crystal, space group, system, theory, remark, result, measured
ZnGeO2, #36, -, rev-vdW-DF2, -, electron effective mass 0.35 mₑ, -
PbSi3, #156, -, PBE, -, mean density of states in a window of roughly ±0.2 eV centred on E_F 0.177 states/eV per atom; mean Fermi velocity ⟨v_F⟩ 3.778 10⁵ m/s, -
Hf3ZrS8, I-42m, -, PET-OMAD-S (machine-learned potential), -, enthalpy of formation -1.38 eV atom⁻¹, -
Mn5Au4Si6, Immm, -, PBE, -, maximum local spin moment 2.850 μ_B, -
Al2LuLaO6, #123, P = 10 GPa, r2SCAN, -, volume 9.9 Å³ per atom, -
iridium oxide, #136, uniaxial strain ∥ [001]: -3%, PBEsol, -, mean density of states in a window of roughly ±0.2 eV centred on E_F 0.470 states/eV per atom; strain-induced change in total energy 15.04 meV atom⁻¹; uniaxial stress (tension positive) -14.61 GPa, -
ordered In0.75Al0.25N, #7, (001)-plane biaxial strain: +1%, GFN1-xTB (tight binding), -, strain-induced change in total energy 1.402 meV atom⁻¹; average in-plane stress (σ_xx + σ_yy)/2 (tensile > 0) 1.377 GPa, -
AuPdGe2, #31, -, PET-OMat-S (machine-learned potential), -, modulus of rigidity (Hill average) 23.89 GPa; Young's modulus E in the Hill approximation 66.28 GPa; polycrystalline Poisson's ratio ν (Hill average) 0.387; polycrystalline P-wave velocity 3.544 km/s; polycrystalline shear wave velocity 1.521 km/s; θ_D from elastic constants 195.1 K, -
ZnCaAsI, #25, -, PBEsol, -, calculated lowest direct bandgap 1.553 eV, -
Fe2CoNi2, I4mm, -, PBEsol, -, volume 10.7 Å³ per atom, -
MoWGe2Si2, #12, (010)-plane biaxial strain: -0.75%, PBEsol, -, a 8.558 Å; cell length b 3.269 Å; lattice constant c 6.461 Å; density ρ 9.537 g/cm3; avg. NN distance r_NN 2.617 Å; shortest Mo nearest-neighbour distance 2.652 Å, -
PdAg4, #68, -, PBEsol, -, enthalpy of formation 0.29 eV atom⁻¹, -
rock-salt calcium selenide, -, -, PBE0, -, calculated lowest direct bandgap 4.845 eV, "smallest direct gap 4.9 eV (NaCl structure, 2 K, at X)"
Zn2NaBO3F2, #167, P = 5 GPa, HSE06@PBE, -, calculated lowest direct bandgap 5.521 eV, -
6H-silicon carbide, #186, "pressure 12 GPa, P63mc form 2 before optimization", PBEsol, -, static dielectric constant ε_0 10.3, "SiC (6H, P63mc) at ambient pressure: static permittivity 9.7 (298 K)"
Al3Co, #221, uniaxial strain ∥ [111]: +2.4%, PBEsol, doubtful, mean Fermi velocity ⟨v_F⟩ 5.417 10⁵ m/s, -
Cu3Mg3As4, #215, -, PBE, -, a 5.892 Å; density ρ 4.573 g/cm3; avg. NN distance r_NN 2.526 Å; shortest Mg nearest-neighbour distance 2.686 Å; largest Mg–ligand distance in the first coordination shell 2.946 Å, -
AlFeBi2O6, #12, P = 8 GPa, PBEsol, -, volume 10.5 Å³ per atom, -
BiSbS3, -, sheet, LDA, doubtful, valence band maximum below the vacuum level 6.03 eV, -
Al2NiPt, #123, -, PBEsol, without LO-TO splitting, highest optical phonon frequency at Γ 385 cm^-1, -
NiPt2TiSi4, #6, "+2.25% [010] uniaxial strain, lateral dimensions fixed", PBE, -, avg. NN distance r_NN 2.439 Å; shortest Pt nearest-neighbour distance 2.436 Å; largest Pt–ligand distance in the first coordination shell 3.020 Å, -
ordered Sn0.25Si0.75O2, #5, P = 10 GPa, PBEsol, -, electron effective mass 0.54 mₑ, -
MoSnSe4, #164, -, LDA, -, calculated band gap E_g 0.00 eV, -
ordered Mo0.5W0.5S2, -, "2D sheet, uniaxial strain of +4.5% in the sheet plane, transverse to the shortest primitive vector", HSEsol, -, conduction band minimum below the vacuum level 4.34 eV, -